First-principles data

TlHoSe₂ (R3̄m, no. 166) / a model fitted to full electron-phonon transport (PBEsol, on bands fitted to HSE06's) / optimal orientation-averaged n-type S²σ from a model fitted to full e-ph matrix elements: 13 μW/(cm K²)
Zn₂AlPSe₂ (Cmc2₁, no. 36), carriers: electrons / a model fitted to full electron-phonon transport (PBEsol, on bands fitted to HSE06's) / optimal orientation-averaged n-type S²σ from a model fitted to full e-ph matrix elements: 6.3 μW/(cm K²)
delafossite copper(I) gallium oxide (R3̄m, no. 166), carriers: electrons / a model fitted to full electron-phonon transport (PBEsol, on bands fitted to HSE06's) / optimal orientation-averaged n-type S²σ from a model fitted to full e-ph matrix elements: 8.3 μW/(cm K²)
WMoSe₂S₂ (P6̄m2, no. 187), carriers: electrons / a model fitted to full electron-phonon transport (PBEsol, on bands fitted to HSE06's, with spin-orbit coupling) / optimal orientation-averaged n-type S²σ from a model fitted to full e-ph matrix elements: 43 μW/(cm K²)
cubic aluminium phosphide / a model fitted to full electron-phonon transport (PBEsol, on bands fitted to HSE06's) (remark: not converged) / optimal orientation-averaged n-type S²σ from a model fitted to full e-ph matrix elements: 38 μW/(cm K²)
delafossite AgInO2 (R-3m) / a model fitted to full electron-phonon transport (PBEsol, on bands fitted to HSE06's) / optimal orientation-averaged n-type S²σ from a model fitted to full e-ph matrix elements: 7.4 μW/(cm K²)
AlAs (aluminium arsenide), carriers: electrons / a model fitted to full electron-phonon transport (PBEsol, on bands fitted to HSE06's) (remark: not converged) / optimal orientation-averaged n-type S²σ from a model fitted to full e-ph matrix elements: 34 μW/(cm K²)
In3GaO6 (R-3) / a model fitted to full electron-phonon transport (PBEsol, on bands fitted to HSE06's) / optimal orientation-averaged n-type S²σ from a model fitted to full e-ph matrix elements: 5.5 μW/(cm K²)